| compound | system | method | remark | trap energy E$_{T}$ − E$_{V}$ for the 0/-1 transition, with respect to the a-InGaZn$_{4}$O$_{7}$ valence band [eV] |
|---|---|---|---|---|
| N substituting for O near the a-Al$_{2}$O$_{3}$/a-InGaZn$_{4}$O$_{7}$ interface | 6.4 Å deep in a-InGaZn$_{4}$O$_{7}$, measured from interface 1 | HSE06 | one site in one model; a metastable level; the glass itself may hold the carrier; this method missed its lab check | 0.92 |